We ran PBEsol on Y6NiSn2 [P-62m] and found that its D(E) averaged from about 0.4 eV below to about 0.4 eV above EF is 1.234 states/eV per atom.